Computed values

Calculations on PH3 adsorbed on bare GaSb(110) (coverage 0.63 per nm², intact) with r²SCAN+rVV10 (remark: this method missed its lab check) yield a binding energy to the surface (negative if bound) of -0.80 eV.
Calculations on an O atom (bonded to 3 In at 2.05 to 2.07 Å) in amorphous In-Zn oxide (In:Zn = 5:1) (defect-free, quenched sample 6) with r2SCAN (remark: such values missed their lab check; a learned potential made the glass) yield an oxygen-17 quadrupolar coupling C_Q of 5.11 MHz and an EFG asymmetry parameter η of 0.29.
With HSE06, we obtain for a Si atom occupying an Al lattice site neighboring an Al monovacancy (SiAl–VAl) in w-AlN (charge 0, spin 1, about C1 symmetry, nucleus: Al with 4 N at 1.86 to 1.92 Å, 5.03 Å from the atom with the most spin) (remark: the isotropic part lacks core polarization) a ²⁷Al isotropic hyperfine coupling constant of -15.0 MHz and a b(²⁷Al) = (A∥ − A_iso)/2 of 0.63 MHz.
With rev-vdW-DF2, we obtain for N2O* → NO* + N* on Rh(111) precovered with 3.0 PF3/nm² (1.01 nm² cell) (remark: the saddle is mainly another motion than the bond's breaking) a stretched N–N distance of the dissociating bond in the transition state of 1.86 Å, an abs(ν_imag) at the TS, rigid slab of 30 cm⁻¹, a net atomic Bader charges summed over the adsorbate in the transition state of -0.52 e and a change in forward activation energy on including zero-point energy of -0.06 eV.
Calculations on Y-substituted ZnO in the zinc blende structure, 12.5% of cation sites, charge-balanced by empty cation sites (6.25% of cation sites) (stress-free, one quasi-random Zn39Y6O48 cell) with PBEsol (remark: not checked against measurements) yield a unit-cell dimension a of 4.587 Å.
Calculations on a PKA on the O sublattice of HfO2 (monoclinic baddeleyite structure, axes a < b < c, β = 99°, bonded to 3 Hf, 192-atom cell at 0 K, kicked about 3° off [-100], 59° from pointing at a bonded neighbour, on a line that passes 1.0 Å from the Hf atom 3.4 Å ahead, one trajectory after a recoil of 42.8 eV) with r²SCAN molecular dynamics (remark: the pseudopotentials are a few % off in the closest collision) yield an excess potential energy over the defect-free crystal at t = 27.47 fs of 19.17 eV, an excess potential energy over the defect-free crystal at t = 42.22 fs of 20.29 eV, an excess potential energy over the defect-free crystal at t = 62.42 fs of 27.92 eV, an excess potential energy over the defect-free crystal at t = 94.09 fs of 28.56 eV, an excess potential energy over the defect-free crystal at t = 139.49 fs of 24.99 eV and an excess potential energy over the defect-free crystal at t = 207.73 fs of 20.25 eV.
With PBEsol ΔSCF on r²SCAN+rVV10 geometries, we obtain for an O atom (in CO; bonded to C) of the adsorbed product of the step CoCp(CO)2 → Co(C5H5)(CO)* + CO* on pristine Pd(111) (coverage 0.95 per nm²) (remark: its lab check passed, but had no case like this; may be in another magnetic state; the product may have lower forms) an O 1s BE (vs. EF, one-point calibration to experiment) of 530.84 eV.
Calculations on the reaction HCOOH* → COOH* + H* on Mo(110) precovered with 1.1 PhMe per nm² (1.75 nm² cell) with r²SCAN+rVV10//rev-vdW-DF2 (remark: the same calculation in rev-vdW-DF2 missed its lab check on clean surfaces' barriers; the barrier may be too high, as the path starts above the reactants' lowest state) yield an activation energy from the adsorbed reactant of 0.36 eV and an Ea,rev (from separately adsorbed products) of 0.92 eV.
Calculations on gaseous WCl5(NiPr2) (name: pentachloro(diisopropylamido)tungsten) with binary-encounter-Bethe (BEB) theory on Hartree-Fock orbitals with an ωB97M-V threshold (remark: not checked against measurements) yield a total cross section for ionization by electron impact at 70 eV of 35.5 Å², a total cross section for ionization by electron impact at 100 eV of 34.6 Å², a total cross section for ionization by electron impact at 200 eV of 27.5 Å², a total cross section for ionization by electron impact at 500 eV of 16.1 Å² and a total cross section for ionization by electron impact at 1000 eV of 9.71 Å².
With transition-state theory with Eckart tunneling on PBE0-D3(BJ)//ωB97X-D3(BJ), we obtain for the gas-phase abstraction MoH2(EtCp)2 + NH2 → MoH(EtCp)2 + NH3 (remark: not checked against measurements; overstated, as the saddle lies below the reactants) a log10 of the high-pressure-limit rate constant (cm³ molecule⁻¹ s⁻¹) at 100 °C of -11.5, a log10 of the high-pressure-limit rate constant (cm³ molecule⁻¹ s⁻¹) at 200 °C of -11.8, a log10 of the high-pressure-limit rate constant (cm³ molecule⁻¹ s⁻¹) at 300 °C of -12.0 and a log10 of the high-pressure-limit rate constant (cm³ molecule⁻¹ s⁻¹) at 400 °C of -12.1.
With rev-vdW-DF2, we obtain for adsorbed CH2CCH2 on Ir(111) with preadsorbed CH3C at 6.2 per nm² (1.61 nm² cell) a shortest adsorbate-to-substrate C–Ir bond distance of 2.05 Å, a C–H bond distance in the adsorbate of 1.10 Å and a d_max(C-C) within the adsorbate of 1.46 Å.
With ωB97M-V/SMD//B3LYP-D4, we obtain for the aqueous cleavage of the Si-N bond of Si(NH2)F2-N(SiH3)2 (a cluster model of silicon nitride) by HF with H3PO4 (3 further explicit waters, etchant at 1 mol/L, its parts already together, associative path) (remark: this method missed its lab check; the change with temperature is unreliable; another of the molecules may react from a side branch more easily; rough, as its top isn't a saddle; ωB97M-V's Si-N barriers are far below those from measured etch rates) a free energy of activation ΔG_act (80 °C, max. rise from reactants or any prior minimum) of 38.1 kJ/mol, a per-bond log10 TST rate (rate in s⁻¹) for 1 M preassociated etchant at T = 80 °C of 7.2, a free energy of activation ΔG_act (160 °C, max. rise from reactants or any prior minimum) of 53.7 kJ/mol and a per-bond log10 TST rate (rate in s⁻¹) for 1 M preassociated etchant at T = 160 °C of 6.5.
With r2SCAN, we obtain for an O atom (bonded to 2 In and 1 Zn; 3.59 Å from the defect) at an O vacancy (charge 0; the missing O was bonded to 1 In and 2 Zn; nearest metals Zn at 1.7 Å, In at 1.8 Å, Zn at 2.3 Å, Zn at 3.4 Å and Zn at 3.5 Å) in amorphous In-Zn-O with In:Zn = 1:1 (remark: not checked against measurements; a learned potential made the glass; the structure isn't a minimum in HSE06; with the core hole its sign may differ) an initial-state ΔBE(O 1s) vs. the O mean in the defect-free film of -0.39 eV and an initial-state ΔBE(O 1s) vs. the same atom without the defect of -0.16 eV.
Calculations on the gas-phase dissociation SiMe3(OtBu) → SiMe3 + OtBu with CCSD(T)//ωB97X-D3(BJ) (remark: not checked against measurements) yield a ΔE_diss(0 K) of 5.15 eV.
Calculations on an Au atom occupying a Zn lattice site (AuZn) in wurtzite ZnO (charge +1, Au relaxed off the site, no free-carrier scattering, 1e20 defects/cm³, averaged over directions) with r²SCAN + T-matrix and Boltzmann transport (remark: this method missed its lab check on dopants that give free carriers; the defect's scattering is probably a little low; sensitive to a small gap between the defect's levels) yield a drop in κ_lat at room temperature of 46 % and a Δ(1/κ) at room temperature of 17 m K/kW.
With r²SCAN+rVV10, we obtain for an O atom (bonded to C, and to Si of the surface) of intact adsorbed HCOOH on clean p(2×2)-reconstructed Si0.5Ge0.5(100) surface with asymmetric dimers (coverage 0.82 per nm²) (remark: one random arrangement of the alloy) a bond distance R(O–C) of 1.25 Å, an O–Si(surf) bond length of 1.83 Å and a height z (z = 0 at the top heavy atom of the adsorbate-free surface) of 1.0 Å.
Calculations on the reaction CuCl* + H* → Cu* + HCl* on Al/Cu-terminated θ-CuAl2(101) with harmonic transition-state theory on rev-vdW-DF2 (remark: this method missed its lab check on barriers; the saddle is only one stage's, and another may be higher; DFT didn't follow the whole path) yield a log10 of the forward rate constant in s⁻¹ at 200 °C, per site at unit coverages of -2.4, a log10 of the forward rate constant in s⁻¹ at 300 °C, per site at unit coverages of 0.4, a log10 of the forward rate constant in s⁻¹ at 400 °C, per site at unit coverages of 2.4 and a log₁₀(k_−1/s⁻¹), reverse step, per site with θ = 1 for each reacting adsorbate, T = 300 °C of 11.3.
Calculations on the reaction SiH2Cl2* → SiH2Cl* + Cl* on Si-terminated IrSi(011) (axes b < a < c) precovered with 7.6 Si per nm² (1.57 nm² cell) with harmonic transition-state theory on RPBE//rev-vdW-DF2 (remark: the reactant is unbound in this method, so this means little) yield a log₁₀ of the forward rate constant kf (s⁻¹) at 200 °C of 5.4, a log₁₀ of the forward rate constant kf (s⁻¹) at 300 °C of 6.5 and a log₁₀ of the forward rate constant kf (s⁻¹) at 400 °C of 7.3.
With r²SCAN+rVV10, we obtain for the band of the skeletal bend at CH bonded to two C and Hf (the lower in wavenumber of 2 such; 4 modes per cell) at the reacting site after the step O-H* + HfCp2Me2 → O-Hf(C5H5)2Me* + CH4 on α-cristobalite SiO2(101) with a single-silanol density of 4.9 nm⁻² (1.6 nm² cell) (remark: not checked against measurements; the product may have lower forms) an infrared band strength per cell for out-of-plane polarisation of 0.8 km/mol.
With r2SCAN, we obtain for an O atom (bonded to 1 Ga and 3 Zn; 3.84 Å from the defect) at an O vacancy with one H 4.2 Å away (charge -1; as H on metal; the missing O was bonded to 1 Ga and 3 Zn; the metals nearest to the vacant site are Zn at 1.4 Å, Zn at 1.4 Å, Zn at 1.6 Å, Zn at 3.4 Å and Zn at 3.4 Å) in amorphous phase of In-Ga-Zn-O with 1:3:6 cation stoichiometry (remark: such values missed their lab check; a learned potential made the glass; metals trap two of the electrons, and in HSE06 such forms are almost never as stable as charge +1) an oxygen-17 quadrupolar coupling C_Q of -2.95 MHz and an EFG asymmetry parameter η of 0.66.
Calculations on the reaction Si(SiH3)(OH)2-SiH3 + HF (Si-Si cleavage, aqueous, Si cluster model) (2 further explicit waters, etchant at 1 mol/L, associative path) with LC-ωPBE-D3(BJ)/SMD//B3LYP-D4 (remark: this method missed its lab check) yield a ΔGRC relative to isolated reactants (T = 25 °C) of 19.9 kJ/mol, a Gibbs energy change at 25 °C on going from the separated reactants to transition state 1 (Si-F formation accompanied by 2 H transfers) of 62.7 kJ/mol, a Gibbs free energy of the intermediate (adduct) relative to the separated reactants at 25 °C of 58.8 kJ/mol, a G_rel of TS2 (Si–Si scission + 2 H transfers, 25 °C, zero at isolated reactants) of 99.7 kJ/mol and a product-complex free energy at 25 °C, referenced to the free reactants of -101.5 kJ/mol.
With PBE0-D3(BJ)//ωB97X-D3(BJ), we obtain for the gas-phase reaction MoOCl4 + Si(OH)3(Si(OH)3) → MoO(Si(OH)3)Cl3 + SiCl(OH)3 (second reactant: a molecular model of an oxygen vacancy, which is an Si-Si bond; surface modeled: silica) (remark: not checked against measurements; a species has a lower, rearranged form) a reaction enthalpy ΔHr (298 K) of -88.9 kJ/mol.
Calculations on Zr on Al's site next to Zr on Al's site in α-Al2O3 (space group R-3c) (in its lowest form at each charge) with HSE06 (remark: the spin is unsure; not checked against measurements) yield an algebraically smallest eigenvalue of Pij, the elastic dipole tensor, in the 0 charge state (positive if the crystal expands) of 27.4 eV, an intermediate eigenvalue of the elastic dipole tensor in charge state 0 (positive for lattice expansion) of 42.3 eV and a highest principal component of the elastic dipole tensor, P_max (charge state 0, positive for expansion of the host) of 42.3 eV.
Calculations on a Zn atom (bonded to 4 O; 3.58 Å from the defect) at an O vacancy with one H 2.2 Å away (charge -1; as H on metal; the missing O was bonded to 1 In and 3 Zn; the metals nearest to the vacant site are Zn at 1.6 Å, In at 1.9 Å, Zn at 2.1 Å, Zn at 2.2 Å and Zn at 3.2 Å) in amorphous In-Zn oxide (In:Zn = 1:3) with r2SCAN (remark: such values missed their lab check; a learned potential made the glass; the structure isn't a minimum in HSE06; it may ionize in a larger cell; metals trap two of the electrons, and in HSE06 such forms are almost never as stable as charge +1) yield a zinc-67 quadrupolar coupling C_Q of 17.5 MHz and an EFG asymmetry parameter η of 0.38.
Calculations on the reaction N2H4* → NH2NH* + H* on Ru(0001) precovered with 1.3 dmbd per nm² (1.59 nm² cell, dmbd: 2,3-dimethylbutadiene) with r²SCAN+rVV10//rev-vdW-DF2 (remark: not checked against measurements) yield a reaction energy relative to isolated adsorbed species, without coadsorbate interactions of -0.77 eV.
With r²SCAN molecular dynamics, we obtain for one impact of a neutral 25 eV Ar atom on initially bare TiN(100), after 11.2 exchanges per nm² of N for 2 O (incident along the normal, on a line that passes 1.72 Å from O 0.4 Å above the top and 1.61 Å from O 0.2 Å above the top, slab at 0 K, depths below the host's highest atom, negative above it) (remark: one trajectory, not a mean) an increase in potential energy at t = 1.2 fs of -0.03 eV, an increase in potential energy at t = 7.1 fs of 0.02 eV, an increase in potential energy at t = 13 fs of 0.62 eV, an increase in potential energy at t = 19 fs of 2.98 eV, an increase in potential energy at t = 26.6 fs of 10.47 eV and an increase in potential energy at t = 29.4 fs of 13.29 eV.
With r2SCAN, we obtain for H_i near Al2O3/As-terminated GaAs(001) (7.3 Å into the GaAs from interface 2, the lower As-terminated (001) face of GaAs against Al2O3, bonded to 1 As + 1 Ga at charge +1, bonded to 1 Ga at charge -1) (remark: one site in one model; a metastable level in HSE06; the same calculation in HSE06 missed its lab check) a defect transition level (+1/0) above EV of GaAs of 0.79 eV.
With RPBE, we obtain for a single magnesium adatom at an A-type step, with its square microfacet, on Au(111) (remark: the same calculation in r2SCAN+rVV10 missed its lab check on barriers; the adatom is metastable, as it's lower once it enters or rearranges the surface) an Ea for hopping on the upper terrace of 0.084 eV, an activation energy for adatom hopping along the foot of the step of 0.423 eV, an activation energy for hopping down over the step edge, starting at the upper edge of 0.293 eV, an Ehrlich-Schwoebel (ES) barrier, hopping mechanism, as descent saddle minus terrace saddle of 0.203 eV and an Ehrlich–Schwöbel barrier via atomic exchange (saddle-point energy at the step minus that on the terrace) of -0.092 eV.
With RPBE on rescaled PBEsol geometries, we obtain for the [001]-oriented step edge on the (110) face of Cu (space group #225) (unreconstructed, one layer high) (remark: not checked against measurements; not resolved from the numerical error) an A in the step energy per length β(w) = β0 + A/w² (w = terrace width) of 15 meV Å.
Calculations on the reaction Zr(CH3CH(CH2)CH3)Br3* + H* → ZrBr3* + CH3CH(CH3)CH3* on Al-terminated D023-ZrAl3(110) with harmonic transition-state theory on r²SCAN+rVV10//rev-vdW-DF2 (remark: the same calculation in rev-vdW-DF2 missed its lab check on barriers) yield a log10 of the forward rate constant in s⁻¹ at 200 °C, per site at unit coverages of 4.8, a log10 of the forward rate constant in s⁻¹ at 300 °C, per site at unit coverages of 6.3, a log10 of the forward rate constant in s⁻¹ at 400 °C, per site at unit coverages of 7.4 and a log₁₀(k_−1/s⁻¹), reverse step, per site with θ = 1 for each reacting adsorbate, T = 300 °C of 7.4.
Calculations on an In atom (neighbours O at 2.12, 2.14, 2.18, 2.19, 2.44 and 2.59 Å; nearest metal Zn at 3.31 Å; 2.68 Å from the defect) at interstitial H (charge +1; as a hydroxyl; nearest metals In at 2.6 Å, In at 2.6 Å, In at 2.7 Å, In at 2.7 Å and In at 2.8 Å) in amorphous In-Ga-Zn oxide (In:Ga:Zn = 5:1:3) with HSE06 on r²SCAN geometries (remark: such values missed their lab check, which had only other elements; a learned potential made the glass) yield a ¹¹⁵In quadrupolar coupling constant C_Q of -199 MHz and an EFG asymmetry parameter η of 0.42.
Calculations on an O atom (bonded to 2 In and 1 Zn at 1.89 to 2.15 Å) in amorphous phase of In-Ga-Zn-O with 1:2:1 cation stoichiometry (defect-free, quenched sample 6) with r2SCAN (remark: such values missed their lab check; a learned potential made the glass) yield an oxygen-17 quadrupolar coupling C_Q of 5.77 MHz and an EFG asymmetry parameter η of 0.22.